First-principles data

r²SCAN run on AuTi₃CN (#164) finished: shear modulus G = 101 GPa, Young's modulus E = 260 GPa, negative ratio of transverse to axial strain = 0.28, ρ = 8.21 g/cm³, hydrostatic bulk modulus = 201 GPa, universal elastic anisotropy index = 0.29
r²SCAN run on antiperovskite Mn4N (Pm-3m) finished: shear modulus G = 91.3 GPa, Young's modulus E = 224 GPa, negative ratio of transverse to axial strain = 0.23, ρ = 6.19 g/cm³, hydrostatic bulk modulus = 136 GPa, universal elastic anisotropy index = 0.13 [expt.: density 6.76 g/cm³ (X-ray)]
r2SCAN+U run on NaMo₂O₁₃P₃ (#14) finished: shear modulus G = 35.8 GPa, Young's modulus E = 89.1 GPa, negative ratio of transverse to axial strain = 0.24, ρ = 3.43 g/cm³, hydrostatic bulk modulus = 54.3 GPa, universal elastic anisotropy index = 1.7
r²SCAN run on Cu₄Ni₃Mn (#12) finished: shear modulus G = 65.6 GPa, Young's modulus E = 175 GPa, negative ratio of transverse to axial strain = 0.33, ρ = 8.92 g/cm³, hydrostatic bulk modulus = 174 GPa, universal elastic anisotropy index = 0.39
r²SCAN run on Sn₂Au₃Ge₂ (#12) finished: shear modulus G = 16.5 GPa, Young's modulus E = 46.0 GPa, negative ratio of transverse to axial strain = 0.40, ρ = 10.6 g/cm³, hydrostatic bulk modulus = 72.1 GPa, universal elastic anisotropy index = 3.1
r²SCAN run on RhTbO₃ (#62) finished: shear modulus G = 78.1 GPa, Young's modulus E = 208 GPa, negative ratio of transverse to axial strain = 0.33, ρ = 8.97 g/cm³, hydrostatic bulk modulus = 204 GPa, universal elastic anisotropy index = 0.89
r²SCAN run on Y₃O (#182) finished: shear modulus G = 40.0 GPa, Young's modulus E = 101 GPa, negative ratio of transverse to axial strain = 0.26, ρ = 5.02 g/cm³, hydrostatic bulk modulus = 69.1 GPa, universal elastic anisotropy index = 0.14
r2SCAN+U run on (VO)₃(AsO₄)₂·2H₂O (#2) finished: shear modulus G = 49.9 GPa, Young's modulus E = 124 GPa, negative ratio of transverse to axial strain = 0.24, ρ = 3.66 g/cm³, hydrostatic bulk modulus = 74.2 GPa, universal elastic anisotropy index = 0.71